Computed values

crystal, space group, system, method, result
Y3In2GaN6, P4mm, -, DFT-PBE, theoretical smallest direct gap 0.471 eV
WVSe4, -, "sheet, on the lattice of WMoSe4", DFT-PBEsol, density of states within about 0.2 eV of the Fermi level 0.491 states/eV per atom; spin polarisation near the Fermi level -13.80 %; largest spin moment on one atom 0.587 μB
ordered Sn0.25Si0.75C, P-43m, (111) in-plane biaxial strain of -1%, GW (G₀W₀@PBE), theoretical band gap 2.41 eV
magnesium silicon arsenide, P3m1, -, PET-OMAD-S (machine-learned potential), formation energy -0.12 eV/atom